First-principles data

When N at the Σ11 (113)[1-10] symmetric tilt grain boundary in fcc Cu (1.18 solute atoms per nm²) is calculated with DFT-PBEsol (remark: the same calculation in r2SCAN missed its lab check), the segregation energy from its most stable site in bulk Cu (negative if bound) (most stable site) is -0.63 eV.

We ran DFT-r2SCAN on Al diffusion along the coincidence interface of Cu(111) with β-Si3N4(0001) (9:1 supercell match, relative rotation 0°, with the strain (-0.3% and -0.3%) applied to Si₃N₄) (remark: this method missed its lab check; an idealized interface) and found that its segregation energy from its most stable site in bulk Cu (negative if bound) is -0.28 eV.